First-principles data

Within LDA, Al2Sc2YN5 (C2/m) (ε_biax = +1% in the (001) plane) is found to have a computed band gap of 0.66 eV.
Within MS2, Sc4SiSe3 (Cmmm) is found to have a computed band gap of 0.00 eV.